Computed values

* CdHgSe2 (space group P4/nmm), 2 + 2 superlattice: HSE calculated electronic band gap 0.00 eV
* TaPdPtNi (space group P4/nmm), 1 + 1 superlattice: EAM (force field) (remark: doubtful: it relaxed to a cell whose proportions differ from the given one's by over 8%) cell volume per atom 14.6 Å³/atom
* BaSr2CaIr4 (space group Pm), 1 + 1 superlattice: PET-OMAD-S (machine-learned potential) bulk modulus K 65 GPa
* Ni2ZnHgGa2 (space group P-4m2), 2 + 2 superlattice: GGA-PBEsol R(589 nm) 40.10 %, optical constant n at 589 nm 2.611, k at 589 nm 2.097, optical constant n at 193 nm 0.964, k at 193 nm 2.000
* Ba2Sr2SeSTe2 (space group Pmm2), 1 + 1 superlattice: PET-OMat-S (machine-learned potential) ΔHf -1.88 eV atom⁻¹
* CoNiSi2 (space group Pmm2), 3 + 3 superlattice: HSE electronic density of states near the Fermi level (within about 0.4 eV) 0.142 states/eV per atom, spin polarization near EF -15.35 %, largest local magnetic moment (spin contribution) 0.803 μ_B
* Ag2AlGaO4 (space group P-6m2), 2 + 2 superlattice: GGA-PBEsol ΔHf -1.65 eV atom⁻¹
* LaRhPdSbAs (space group P4/nmm): MACE-MPA-0 (machine-learned potential) cell volume per atom 21.0 Å³/atom